DFT results

Crystal; Symmetry; Theory; Calculated gap between the highest occupied and lowest unoccupied levels [eV]; Maximum spin magnetic moment on a single atom [μ_B]
TiGa13Al2As16; R3; HSE06 hybrid DFT; 0.566; 0.893